Simulation summary

formula  space group  theory  mean atomic volume [Å³ per atom]
CoFeTaGe  F-43m  DFT-r2SCAN  12.9